DFT results

crystal  symmetry  system  functional  calculated energy band gap [eV]
BiCl₆Cr  C2  FM configuration  HISS  3.7